compound & symmetry & functional & density of states within about 0.2 eV of the Fermi level [states/eV per atom] & mean Fermi velocity [10⁵ m/s] \\
\hline
IrCuSbAs & P3m1, #156 & WC & 0.631 & 5.260 \\